cubic strontium titanate (Pm-3m), nickel-on-strontium substitution (NiSr) | HSE06 hybrid DFT (remark: less sure for a partly filled d or f shell; a charge may not be stable; the host's gap is unsure; this method missed its lab check) | transition level above valence band (+2/+1) 0.30 eV | transition level below conduction band (+2/+1) 3.03 eV
monoclinic ZrO2 (P21/c), Nb on Zr's site | HSE06 hybrid DFT (remark: less sure for a partly filled d or f shell; the host's gap may be too narrow; this method missed its lab check) | transition level above valence band (+1/0) 3.85 eV | transition level below conduction band (+1/0) 1.42 eV | transition level above valence band (0/-1) 4.47 eV | transition level below conduction band (0/-1) 0.79 eV
HfO2 (Pca21), C on O's site next to Mg on Hf's site, in its lowest form at each charge | HSE06 hybrid DFT (remark: its two charges lie on unlike sites or axes; not checked against measurements) | transition level above valence band (+4/+2) 2.39 eV
nitrogen substituting for oxygen in amorphous indium gallium zinc oxide (In:Ga:Zn = 1:1:4), O site, originally CN = 3 with r(O–Ga) = 1.85, 1.85 Å and r(O–Zn) = 1.92 Å | r2SCAN meta-GGA (remark: a learned potential made the glass; not checked against measurements, and a related check on crystals missed; one site in one model) | transition level above valence band (+1/-1) 0.43 eV
wurtzite aluminum nitride, germanium-on-nitrogen substitution (GeN), total magnetization (μB): 1 for q = 0, 0 for q = -1 | r2SCAN meta-GGA (remark: this method missed its lab check) | transition level above valence band (0/-1) 2.44 eV | transition level below conduction band (0/-1) 2.46 eV
zinc-blende GaAs (F-43m), Rh on Ga's site | DD-RSH-CAM (remark: spin-orbit coupling matters here, and is left out; less sure for a partly filled d or f shell) | transition level above valence band (+1/0) 0.40 eV | transition level below conduction band (+1/0) 1.18 eV | transition level above valence band (0/-1) 0.82 eV | transition level below conduction band (0/-1) 0.75 eV
one Sn adatom on unsupported puckered single-layer SnS | HSE06 hybrid DFT (remark: such values missed their lab check) | transition level above valence band (0/-1) 1.86 eV | transition level below conduction band (0/-1) 0.37 eV | transition level relative to the vacuum level (0/-1) -3.35 eV
cristobalite-like germanium diselenide (I-42d), tin-on-selenium substitution (SnSe) | r²SCAN+rVV10 with HSE06 band edges | transition level above valence band (+2/0) 0.59 eV | transition level below conduction band (+2/0) 1.78 eV | transition level above valence band (0/-2) 1.74 eV | transition level below conduction band (0/-2) 0.64 eV
bixbyite dysprosium oxide, phosphorus-on-oxygen substitution (PO) | G₀W₀@r²SCAN + r²SCAN relaxation energies (remark: an unsure finite-size correction; the host's gap may be too narrow; not converged with the cell's size; not checked against measurements; 4f levels left out) | transition level above valence band (+5/+1) 2.53 eV
α-alumina (R-3c), zirconium-on-aluminum substitution (ZrAl), most stable configuration of each charge state | r2SCAN meta-GGA (remark: not checked against measurements) | transition level above valence band (0/-1) 6.55 eV | pressure coefficient of the transition level's height above the valence band (0/-1) 16 meV/GPa | pressure coefficient of the transition level's depth below the conduction band (0/-1) 34 meV/GPa
Mn on Mo's site beside a vacancy of Te in free-standing monolayer 2H-MoTe2 | rev-vdW-DF2 (remark: its spin or shape changed in this method; such values missed their lab check) | transition level above valence band (-1/-2) 1.46 eV | transition level below conduction band (-1/-2) -0.35 eV | transition level relative to the vacuum level (-1/-2) -3.62 eV
diamond cubic silicon, interstitial rhodium (Rh$_{i}$), most stable configuration of each charge state | r2SCAN meta-GGA | transition level above valence band (+1/0) 0.01 eV | pressure coefficient of the transition level's height above the valence band (+1/0) -7 meV/GPa | pressure coefficient of the transition level's depth below the conduction band (+1/0) -11 meV/GPa
zinc-blende ZnSe (F-43m), antimony-on-zinc substitution (SbZn) | G₀W₀@r²SCAN + r²SCAN relaxation energies (remark: the host's gap may be too narrow; not converged with the cell's size; not checked against measurements) | transition level above valence band (+2/+1) 0.52 eV | transition level above valence band (+1/0) 2.07 eV
gamma-InSe (R3m), interstitial W | DD-RSH-CAM (remark: a lower state may be missing; spin-orbit coupling matters here, and is left out; less sure for a partly filled d or f shell; this method missed its lab check) | transition level above valence band (+3/+2) 0.80 eV | transition level below conduction band (+3/+2) 0.65 eV | transition level above valence band (+2/0) 0.95 eV | transition level below conduction band (+2/0) 0.50 eV | transition level above valence band (0/-1) 1.26 eV | transition level below conduction band (0/-1) 0.19 eV
zinc-blende gallium antimonide, chromium-on-gallium substitution (CrGa) | HSE06 hybrid DFT (remark: an unsure finite-size correction; spin-orbit coupling matters here, and is left out; less sure for a partly filled d or f shell; a charge may not be stable; this method missed its lab check) | transition level above valence band (-1/-2) 0.84 eV | transition level below conduction band (-1/-2) 0.04 eV
rock-salt magnesium oxide, interstitial nickel (Ni$_{i}$) | r²SCAN with HSE06 band edges (remark: a lower state may be missing; less sure for a partly filled d or f shell; the host's gap may be too narrow) | transition level above valence band (+2/+1) 2.06 eV | transition level below conduction band (+2/+1) 4.48 eV | transition level above valence band (+1/0) 4.04 eV | transition level below conduction band (+1/0) 2.50 eV
3R-MoS2 (R3m), interstitial Al | DD-RSH-CAM (remark: a lower state may be missing; a less sure level; this method missed its lab check) | transition level above valence band (+2/+1) 0.46 eV | transition level below conduction band (+2/+1) 0.92 eV
Ir on W's site in free-standing monolayer 2H-WSe2 | r²SCAN+rVV10 + spin-orbit coupling (remark: such values missed their lab check) | transition level above valence band (0/-1) 0.97 eV | transition level below conduction band (0/-1) 0.44 eV | transition level relative to the vacuum level (0/-1) -4.12 eV | transition level above valence band (-1/-2) 1.94 eV | transition level below conduction band (-1/-2) -0.53 eV | transition level relative to the vacuum level (-1/-2) -3.15 eV
alpha-quartz silica (P3$_2$21), vacant oxygen site neighboring a fluorine-on-oxygen substitution (VO–FO), most stable configuration of each charge state | DD-r²SCAN (remark: its two charges lie on unlike sites or axes; not checked against measurements) | transition level above valence band (0/-1) 7.36 eV | pressure coefficient of the transition level's height above the valence band (0/-1) -82 meV/GPa | pressure coefficient of the transition level's depth below the conduction band (0/-1) 211 meV/GPa
extra Mo atom in organosilicate glass (SiCOH) with one methyl group to three Si, averaged over the lowest-energy site in each cell | DD-PBE0 on r²SCAN geometries (remark: not checked against measurements; the glass is a bond-switching model) | transition level above valence band (+2/+1) 4.46 eV | transition level above valence band (+1/0) 6.34 eV
ferroelectric LiTaO3 (R3c), Ru on Li's site | HSE06 hybrid DFT (remark: less sure for a partly filled d or f shell; the host's gap is unsure) | transition level above valence band (+1/-1) 4.83 eV | transition level below conduction band (+1/-1) 0.66 eV
β-silicon nitride, interstitial oxygen (O$_{i}$), net spin moment: 1 μB for charge +1, 0 μB for charge 0, metastable defect configuration for charge 0 | r2SCAN meta-GGA (remark: this method missed its lab check) | transition level above valence band (+1/0) 0.27 eV | transition level below conduction band (+1/0) 4.72 eV
interstitial Sb atom in amorphous hydrogenated silicon carbonitride, a-SiCN:H, containing 39 at.% H, averaged over the lowest-energy site in each cell | PBEsol on r²SCAN geometries (remark: not checked against measurements; the glass is a bond-switching model) | transition level above valence band (+1/0) 1.01 eV | transition level above valence band (0/-1) 1.85 eV
zinc-blende silicon carbide, vanadium-on-silicon substitution | r²SCAN with HSE06 band edges + a polaron self-interaction correction (remark: less sure for a partly filled d or f shell; this method missed its lab check) | transition level above valence band (+1/0) 1.40 eV | transition level below conduction band (+1/0) 0.83 eV
zinc-blende gallium phosphide (F-43m), silicon-on-phosphorus substitution (SiP) | r²SCAN with HSE06 band edges (remark: this method missed its lab check) | transition level above valence band (0/-1) 0.21 eV | transition level below conduction band (0/-1) 2.05 eV; vs lab value: GaP (F-43m): defect level above the valence band 0.21 eV (for Si, acceptor), defect level above the valence band 0.203 eV (for Si, acceptor, on P site)
wurtzite GaN (P63mc), Br on N's site | DD-RSH-CAM + a hydrogenic model with r²SCAN's band mass | transition level above valence band (+2/+1) 3.52 eV | transition level below conduction band (+2/+1) 0.11 eV | transition level above valence band (+1/0) 3.61 eV | transition level below conduction band (+1/0) 0.03 eV
calcium fluoride (Fm-3m), arsenic-on-calcium substitution (AsCa) | G₀W₀@r²SCAN + r²SCAN relaxation energies (remark: a charge may not be stable; the host's gap may be too narrow; not converged with the cell's size; not checked against measurements) | transition level above valence band (-1/-2) 8.88 eV
h-boron nitride (P6$_3$/mmc), rhodium-on-boron substitution (RhB) | HSE06 hybrid DFT (remark: less sure for a partly filled d or f shell; the host's gap may be too narrow) | transition level above valence band (+1/0) 1.26 eV | transition level below conduction band (+1/0) 4.25 eV | transition level above valence band (0/-1) 3.75 eV | transition level below conduction band (0/-1) 1.76 eV | transition level above valence band (-1/-2) 4.74 eV | transition level below conduction band (-1/-2) 0.78 eV
rutile GeO2 (P42/mnm), As on O's site | DD-RSH-CAM (remark: an unsure finite-size correction; the host's gap may be too wide; this method missed its lab check) | transition level above valence band (+5/+3) 2.96 eV | transition level below conduction band (+5/+3) 2.27 eV
CuAu-I GaAlAs$_2$, manganese-on-gallium substitution (MnGa), ordered alloy | HSE06 hybrid DFT (remark: may be too deep; less sure for a partly filled d or f shell; this method missed its lab check) | transition level above valence band (0/-1) 0.28 eV | transition level below conduction band (0/-1) 1.56 eV
arsenic triselenide (C2/m), sodium-on-arsenic substitution (NaAs), 4i site, CN = 3 (Se), mean d = 2.47 Å | DD-RSH-CAM (remark: this method missed its lab check) | transition level above valence band (0/-2) 0.20 eV | transition level below conduction band (0/-2) 0.74 eV
beta-Ga2O3 (C2/m), N on O's site next to a vacancy of O, in its lowest form at each charge | r2SCAN meta-GGA (remark: its two charges lie on unlike sites or axes; not checked against measurements) | transition level above valence band (+1/-1) 2.25 eV | pressure coefficient of the transition level's height above the valence band (+1/-1) -18 meV/GPa | pressure coefficient of the transition level's depth below the conduction band (+1/-1) 64 meV/GPa